Computed values

When SiSn in P-6m2 (under biaxial strain of +0.8% in the (0001) plane) is calculated with DFT (r2SCAN), the volume is 27.5 A^3/atom.
We ran DFT (r2SCAN) on In2SiS in R-3m and found that its volume is 21.8 A^3/atom.
We ran PBEsol+D3(BJ) on CuInSiTe4 in I-4 and found that its volume is 28.5 A^3/atom.
We ran DFT (PBEsol) on TaIrGe in F-43m (+1% biaxial strain in the (110) plane) and found that its volume is 17.8 A^3/atom.